Computed values

Eu-doped m-ZrO2 (P21/c), 6.25 cat% Eu, with 1.56% compensating O vacancies, stress-free, one quasi-random Zr30Eu2O63 cell; r2SCAN meta-GGA; mean static dielectric constant at fixed strain 20.0; lowest eigenvalue of the clamped static dielectric tensor 16.9; intermediate principal static κ at fixed strain 20.6; highest principal component of the static clamped-strain permittivity 22.4
HfZrO4 (space group Pc), F on O's site next to Ti on Hf's site, polar orthorhombic phase, Hf and Zr in alternate (001) planes, charge -1, spin 1, on the O site with 2 Hf and 1 Zr at a mean 2.11 Å, about C1 symmetry, nucleus: Zr with 7 O at 2.05 to 2.26 Å, 3.89 Å from the atom with the most spin; r²SCAN on HSE06 geometries (remark: not checked against measurements; the sign means little, as η is near 1); e²qQ/h (⁹¹Zr) 15.4 MHz
amorphous HfO2 with an OH coverage of 6.7 nm⁻², etch step *Hf + *OH + HF(g) + NH3(g) → *Hf-F + H2O(g) + NH3(g) (HF turning OH into H2O, with NH3 as the proton's relay), 1.19 nm² cell; rev-vdW-DF2//r²SCAN+rVV10 (remark: not checked against measurements; one patch of a glass that a learned potential made); combined adsorption energy of the two reactant molecules before reaction (negative = exothermic) -1.44 eV; reaction energy at infinite separation of both reactants and products 0.29 eV; reaction energy ΔE = E(separated products) − E(separated reactants), best site found -0.72 eV
a-InGaZnO (In:Ga:Zn = 2:1:3), O atom (bonded to 1 Ga and 3 Zn; 3.50 Å from the defect) at interstitial H (charge -1; as H on metal; nearest metals Zn at 1.6 Å, In at 1.9 Å, Zn at 2.4 Å, Zn at 2.5 Å and Ga at 2.9 Å); LAK on r²SCAN geometries (remark: such values missed their lab check; a learned potential made the glass; usually not the lowest form at this charge); ¹⁷O C_Q 2.36 MHz
an O vacancy with added S near the interface of amorphous HfO2 on amorphous SiO2, 1.2 Å into the amorphous HfO2 from interface 1; HSE06 hybrid DFT (remark: one site in one model; a metastable level; the defect moves or rebonds away from this site; includes a wider rearrangement of the stack; an unsure charge correction; this method missed its lab check); (+5/+4) charge transition level above the VBM of amorphous HfO2 1.09 eV; (+2/+1) charge transition level above the VBM of amorphous HfO2 2.54 eV; (+1/0) charge transition level above the VBM of amorphous HfO2 1.51 eV
(Ba, Nb) co-doped monoclinic Hf0.5Zr0.5O2 (P21/c) with 6.25% Ba and 12.5% Nb on the cation sites, stress-free, one quasi-random Hf13Zr13Nb4Ba2O64 cell; DFT-LDA (remark: not checked against measurements); average high-frequency dielectric constant ε∞ 5.37
a-HfO2 on a-In3GaZn2O8, In atom (bonded to 5 O at 2.05 to 2.34 Å and 1 F at 2.32 Å; bonded to the added F; 3.3 Å into the amorphous In3GaZn2O8 from the interface) at an O vacancy with added F (charge +1; 2.8 Å into the amorphous In3GaZn2O8 from the interface) in a stack; HSE06 hybrid DFT (remark: one small model of the interface); ground-state intrinsic atomic orbital (IAO) charge on the indium atom 1.21 e
Ge(110), with one H on each top Ge atom, after adsorbing 0.7 HCl per nm², reaction HCl(g) → HCl(surface, split or whole), 1.36 nm² cell; (RPA+rSE)@PBEsol//r²SCAN+rVV10 (remark: r2SCAN+rVV10 missed its lab check on metals; a rebuilt layer, which a real surface needn't reach); integral reaction energy at this coverage, averaged from zero coverage -0.21 eV
O-site F dopant in amorphous InGaZnO (In/Ga/Zn = 5/1/6), at an O site originally bonded to Ga at 1.87 Å, Zn at 2.02 Å, Zn at 2.10 Å, Zn at 2.14 Å; HSE06 hybrid DFT (remark: a learned potential made the glass; not checked against measurements; one site in one model; one of its charges may have a lower form; may include the glass's own relaxation; includes a lasting rearrangement of the glass); (+/-) transition level below the conduction band -0.83 eV
a-InGaZnO (In:Ga:Zn = 1:3:2), Ga atom (neighbours O at 1.84, 1.84 and 1.87 Å; nearest metal Zn at 2.79 Å; 1.93 Å from the defect) with the most spin in its sphere at an O vacancy with one H 3.9 Å away (charge 0; as H on metal; the missing O was bonded to 2 Ga and 1 Zn; the metals nearest to the vacant site are Zn at 1.4 Å, Ga at 1.9 Å, Ga at 2.3 Å, Zn at 3.1 Å and Zn at 3.7 Å); LAK on r²SCAN geometries (remark: a learned potential made the glass; this form is never the stable one in HSE06); site-projected s spin magnetisation (PAW sphere) 0.074 electrons; p-orbital spin population in the atom's PAW sphere 0.105 electrons; d component of the site-projected spin magnetisation (PAW sphere) 0.007 electrons
a-In-Ga-O (cation ratio In:Ga = 3:1), O atom (neighbours Ga at 1.86 Å (which has 5 O), In at 2.02 Å (4 O), In at 2.20 Å (6 O)), defect-free, quenched sample 7, 1 eV broadening, energy scale calibrated to ZnO's measured peak; r²SCAN with half a core hole (remark: such values missed their lab check; a learned potential made the glass); O K-edge XANES onset energy at σ = 0.25 Mb 531.16 eV; absorption-weighted mean photon energy ⟨E⟩ at the O K edge from 528 to 548 eV 538.68 eV; O K-edge XAS peak position (1st of 3 peaks) 533.5 eV; absorption peak position E_peak at the O K edge (peak 2 of 3) 536.7 eV; hν at O K-edge XAS peak 3 of 3 540.5 eV
outward diffusion of S at the stepped Ir(211) surface, 1.4 S atoms/nm², from its most stable site up to 2.15 Å deep to that on the surface; rev-vdW-DF2 (remark: not checked against measurements; a host atom moved far off its site; the saddle leads to a state with a displaced host atom); overall barrier height excluding zero-point energy 0.12 eV; ΔZPE‡ -0.03 eV; pre-exponential factor at 300 °C 9.1e+12 s⁻¹